At the HSE06 level, substitutional Ta on the Hf site in HfO2 (Pca21, No. 29) (net magnetization 1 μB (q = -2), 0 μB (q = -3), metastable geometry for q = -3) (remark: one charge is never the lowest (negative U)) shows a mass-weighted displacement ΔQ between the charge states (-2/-3) of 9.10 amu^½ Å and a largest displacement of an atom between the charge states (-2/-3) of 0.52 Å.
According to r²SCAN + a Boltzmann size-effect model, B2 RuSi ((001) surface orientation, [100] transport direction, no grain boundaries, purely diffuse surface scattering) (remark: not checked against measurements; its bulk resistivity comes from a calculation that missed its lab check) has a square-wire resistivity at 295 K (5 nm wide) of 35.8 μΩ cm, a square-wire resistivity at 295 K (10 nm wide) of 20.2 μΩ cm and a square-wire resistivity at 295 K (20 nm wide) of 12.3 μΩ cm.